{"formula": "OH-terminated amorphous SiO2 (4.1 OH nm⁻²)", "case": "bis(tert-butylimido)bis(dimethylamido)molybdenum adsorbed, 1.45 nm² supercell, gas pressure 10 Pa", "xc": "transition-state theory on optB88-vdW//r²SCAN+rVV10", "remark": "not checked against measurements; one patch of a glass that a learned potential made; the slab has a lower form", "log10 θ_mol,eq (fractional, non-reactive) at 250 °C": -2.5}